Calculated properties

1. Sr₂RuN₂ (strontium ruthenium nitride) (space group I4/mmm, tetragonal): MACE-MPA-0 (machine-learned potential) lowest optical phonon frequency at Γ (imaginary shown as negative) 103.6 cm⁻¹